Calculated properties

When C bound to a monovacancy in W in Pm-3n (the lowest of the inequivalent W sites, C next to 6 W) is calculated with r2SCAN meta-GGA (remark: not checked against measurements), the interstitial C–vacancy binding energy without zero-point correction (positive = attractive) is 1.81 eV and the ZPE-corrected binding energy of interstitial carbon to the vacancy (positive for attraction) is 1.85 eV.